MoMg3N3 (space group Cmcm, No. 63), evaluated at temperature T = 600 K; r²SCAN; single-grain lattice thermal conductivity κ_l (a axis, 100 nm grain): 3.6 W/m·K; b-axis lattice thermal conductivity of a single 100 nm grain: 2.9 W/m·K; lattice thermal conductivity along the c axis within a single 100 nm grain: 3.5 W/m·K
double perovskite OsNd2LiO6, evaluated at temperature T = 300 K; r²SCAN; single-grain lattice thermal conductivity κ_l (a axis, 100 nm grain): 2.6 W/m·K; b-axis lattice thermal conductivity of a single 100 nm grain: 2.2 W/m·K; lattice thermal conductivity along the c axis within a single 100 nm grain: 2.8 W/m·K
AlO3H3 (space group P212121, No. 19), evaluated at temperature T = 300 K; r²SCAN; single-grain lattice thermal conductivity κ_l (a axis, 100 nm grain): 9.0 W/m·K; b-axis lattice thermal conductivity of a single 100 nm grain: 9.2 W/m·K; lattice thermal conductivity along the c axis within a single 100 nm grain: 10 W/m·K
AlBaSiH (space group P3m1, No. 156), evaluated at temperature T = 600 K; r²SCAN; single-grain lattice thermal conductivity κ_l (a axis, 100 nm grain): 4.0 W/m·K; b-axis lattice thermal conductivity of a single 100 nm grain: 4.0 W/m·K; lattice thermal conductivity along the c axis within a single 100 nm grain: 2.1 W/m·K
Li2AlO4B (space group P21/c, No. 14), evaluated at temperature T = 300 K; r²SCAN; single-grain lattice thermal conductivity κ_l (a axis, 100 nm grain): 3.9 W/m·K; b-axis lattice thermal conductivity of a single 100 nm grain: 6.4 W/m·K; lattice thermal conductivity along the c axis within a single 100 nm grain: 4.7 W/m·K
CaIrO3-type ZnNaF3, evaluated at temperature T = 300 K; r²SCAN; single-grain lattice thermal conductivity κ_l (a axis, 100 nm grain): 3.3 W/m·K; b-axis lattice thermal conductivity of a single 100 nm grain: 1.5 W/m·K; lattice thermal conductivity along the c axis within a single 100 nm grain: 2.7 W/m·K
MnB2O4 (space group C2/c), at 600 K; r2SCAN+U; single-grain lattice thermal conductivity κ_l (a axis, 100 nm grain): 3.1 W/m·K; b-axis lattice thermal conductivity of a single 100 nm grain: 5.4 W/m·K; lattice thermal conductivity along the c axis within a single 100 nm grain: 7.4 W/m·K
Rb3BAs2 (space group C2/c, No. 15), evaluated at temperature T = 300 K; r2SCAN+rVV10; single-grain lattice thermal conductivity κ_l (a axis, 100 nm grain): 0.57 W/m·K; b-axis lattice thermal conductivity of a single 100 nm grain: 0.43 W/m·K; lattice thermal conductivity along the c axis within a single 100 nm grain: 0.58 W/m·K